DFT results

compound; case; method; remark; free-surface segregation energy from an interstitial site in bulk CuAl2 (negative if bound) (solute on the TaN fracture surface) [eV]
interstitial B at the coincidence interface of Al-terminated θ-CuAl2(001) with Ta-terminated WC-type TaN(0001); one solute atom per 1.08 nm², matched at 3:15 surface cells, rotated by 15°, TaN strained by 0.1% and -3.7%; DFT-r2SCAN; "not checked against measurements; an idealized interface, with no sites tried inside the TaN; the fracture surfaces are metastable; may depend strongly on the coverage; the host has moments that may be an artifact; the conductor would break within itself first"; -0.96